Simulation summary

r2SCAN meta-GGA gives Au3GaY4 (Cm) (remark: doubtful: the cell and its end members may not have kept one structure) an enthalpy of mixing ΔH_mix from the Cmcm end members YGa and YAu of 26.03 meV per atom.